Computed values

formula; case; method; remark; ¹⁷O quadrupole coupling C_Q (eQV_zz/h) [MHz]
low-density a-InGaZnO4 model with ρ = 5.24 g·cm⁻³; O atom (bonded to 2 In and 1 Ga at 1.83 to 2.19 Å), quenched structure 4, no defects; LAK on r2SCAN geometries; "such values missed their lab check; a learned potential made the glass"; 3.09